Computed values

| formula | space group | functional | result |
|---|---|---|---|
| stetindite (CeSiO4) | - | the Bethe-Salpeter equation (on r2SCAN's bands) | BSE binding energy of the lowest singlet exciton 0.800 eV; energy separation from S1 to the first bright excitonic state 0.000 meV; first bright exciton's total oscillator strength 1.35 per nm³; oscillator strength of the first bright exciton along its strongest polarization direction 2.0 per nm³; E(S1) − E(T1) 60.5 meV |
| Mo2 O8 Po1 | P-3m1 | the Bethe-Salpeter equation (on r2SCAN's bands) | BSE binding energy of the lowest singlet exciton 1.192 eV; E(S1) − E(T1) 494.3 meV |